DFT results

Sc4Ni4Ga3Si (scandium nickel gallium silicide) (space group P2/m, no. 10) was studied in MS-B86bl (remark: doubtful: it includes the strain energy of another functional's geometry), where its energy of mixing from ScNiGa and ScNiSi in the Imma structure equals 1.990 meV/atom.